Calculated properties

When a neutral Ta vacancy in calcium metatantalate (C2/m, no. 12) (36-atom cell, from the pure elements) is calculated with HSE06 hybrid DFT, the defect formation energy is 14.99 eV. We ran PET-MAD-S 1.6 (machine-learned potential) on neutral Ag on the Al site in Ag₅AlAu₂ (Pbam, no. 55) (32-atom cell, from the pure elements) and found that its defect formation energy is 0.34 eV. We ran DFT-LDA on a neutral Br vacancy in Cu2TeBr6 (R-3) (36-atom cell, from the pure elements) (remark: doubtful: it includes the strain energy of another functional's geometry) and found that its defect formation energy is 1.80 eV. When a neutral native Al interstitial in Al₃Ir₂NiY₃ (P31m, no. 157) (27-atom cell, from the pure elements) is calculated with MS-B86bl (remark: doubtful: it includes the strain energy of another functional's geometry), the defect formation energy is 2.35 eV. When a neutral H interstitial defect in Al₆PtSr (P4/mmm, no. 123) (32-atom cell, from the pure elements) is calculated with r2SCAN+SOC (remark: doubtful: it includes the strain energy of another functional's geometry), the defect formation energy is 0.57 eV. When a neutral Ru vacancy in Nb2MoRu (Fm-3m) (32-atom cell, from the pure elements) is calculated with PET-OMAD-S (machine-learned potential), the defect formation energy is 2.93 eV. We ran BLYP on a neutral O vacancy (1-fold site) in BaO₈ScV₂ (P3̄m1, no. 164) (36-atom cell, from the pure elements) (remark: doubtful: it includes the strain energy of another functional's geometry) and found that its defect formation energy is -0.84 eV. When a neutral native In interstitial in In₇Te (Fm3̄m, no. 225) (32-atom cell, Te-rich) is calculated with r2SCAN meta-GGA, the defect formation energy is 0.58 eV. We ran r2SCAN meta-GGA on a neutral Mo-on-W antisite in VWMoRu (F-43m) (32-atom cell, from the pure elements) and found that its defect formation energy is 0.05 eV. We ran r2SCAN meta-GGA on a neutral C interstitial in TaIrSi (Pnma) (24-atom cell, from the pure elements) and found that its defect formation energy is 2.11 eV. We ran r2SCAN+rVV10 on neutral Co on the Au site in AuCo₂V₂ (P4/mbm, no. 127) (30-atom cell, from the pure elements) (remark: doubtful: it includes the strain energy of another functional's geometry) and found that its defect formation energy is 0.14 eV. When a neutral H interstitial defect in Br₆K₂Ru (C2/m, no. 12) (36-atom cell, from the pure elements) is calculated with HSE06 hybrid DFT (remark: doubtful: it includes the strain energy of another functional's geometry), the defect formation energy is 0.14 eV. When a neutral V vacancy (site 3 of 3) in TaV5C6 (C2/m) (36-atom cell, from the pure elements) is calculated with PET-OMAD-S (machine-learned potential), the defect formation energy is 4.53 eV. We ran LAK on neutral Rb on the Cs site in Br₅CsMgRb₂ (Immm, no. 71) (36-atom cell, from the pure elements) (remark: doubtful: it includes the strain energy of another functional's geometry) and found that its defect formation energy is 0.29 eV. We ran r2SCAN meta-GGA on a neutral Ge vacancy in natisite-type GeNa₂O₅Ti (36-atom cell, from the pure elements) and found that its defect formation energy is 11.73 eV. When a neutral Ga vacancy (5-fold site) in AuBa₂Ga₃Ge₄ (P4̄m2, no. 115) (30-atom cell, from the pure elements) is calculated with GGA-PBEsol, the defect formation energy is 1.05 eV. When a neutral Ti vacancy (next to 2 Ge, 3 Si and 10 Ti) in Ti10Ge3Si3 (Amm2) (32-atom cell, from the pure elements) is calculated with PET-MAD-S 1.6 (machine-learned potential), the defect formation energy is 3.24 eV. When a neutral Au vacancy in AuLaOS (Cmme, no. 67) (32-atom cell, from the pure elements) is calculated with r2SCAN+D4, the defect formation energy is 0.79 eV. When a neutral Ti vacancy (4-fold site) in BaTi4O6 (P4/mmm) (33-atom cell, from the pure elements) is calculated with GGA-PBEsol, the defect formation energy is 3.18 eV. When a neutral Zn vacancy (site 3 of 3) in Hf₄NbZn₅ (P4/mmm, no. 123) (40-atom cell, from the pure elements) is calculated with GGA-PBEsol, the defect formation energy is 1.81 eV. When a neutral Hf vacancy (14-fold site) in Hf3Mo2Pd (Cmmm) (24-atom cell, from the pure elements) is calculated with GGA-PBEsol, the defect formation energy is 4.39 eV. When a neutral Se vacancy (site 3 of 3) in WMoSSe3 (P-6m2) (36-atom cell, from the pure elements) is calculated with SevenNet-0+D3(BJ) (machine-learned potential), the defect formation energy is 2.85 eV. We ran HSE06 hybrid DFT on a neutral Ru-on-Zn antisite in RuCu3Zn4 (P4/mmm) (32-atom cell, from the pure elements) (remark: doubtful: it includes the strain energy of another functional's geometry) and found that its defect formation energy is 1.14 eV. We ran r2SCAN meta-GGA on a neutral Ir vacancy (site 3 of 3) in Ir₅Ti₆W (Cmmm, no. 65) (36-atom cell, from the pure elements) and found that its defect formation energy is 1.51 eV. We ran GGA-PBEsol on a neutral Se vacancy (next to 2 Cd and 2 Zn) in CdSe₂Te₃Zn₄ (Cm, no. 8) (30-atom cell, from the pure elements) and found that its defect formation energy is 2.89 eV. When a neutral Sc vacancy in B1 scandium(III) nitride (32-atom cell, Sc-rich) is calculated with LAK (remark: doubtful: it includes the strain energy of another functional's geometry), the defect formation energy is 9.78 eV. When neutral Mn on the Sb site in MnO₈Sb₂Sn (Cmmm, no. 65) (24-atom cell, from the pure elements) is calculated with HSE06 hybrid DFT (remark: not the ground state; doubtful: it includes the strain energy of another functional's geometry), the defect formation energy is -0.08 eV. We ran HSE06 hybrid DFT on a neutral Cr vacancy (site 1 of 2) in CaCr₂O₈Sr (I4̄m2, no. 119) (36-atom cell, from the pure elements) and found that its defect formation energy is 15.10 eV. When a neutral native Cu interstitial in Cu₂Sc₅ (C2/c, no. 15) (28-atom cell, Cu-rich) is calculated with GGA-PBEsol (remark: doubtful: it relaxed to a cell whose proportions differ from the given one's by over 8%), the defect formation energy is 0.03 eV. When a neutral C interstitial defect in Ge₄Ni₅Pd₃ (Pm, no. 6) (24-atom cell, from the pure elements) is calculated with r2SCAN meta-GGA, the defect formation energy is 2.25 eV. We ran r2SCAN meta-GGA on a neutral Ga vacancy (site 1 of 4) in AlAsGa₄Sb₄ (Imm2, no. 44) (30-atom cell, from the pure elements) and found that its defect formation energy is 2.95 eV. We ran DFT-LDA on a neutral Sc vacancy in Mg2ScSbO6 (R3) (40-atom cell, from the pure elements) (remark: doubtful: it includes the strain energy of another functional's geometry) and found that its defect formation energy is 14.69 eV.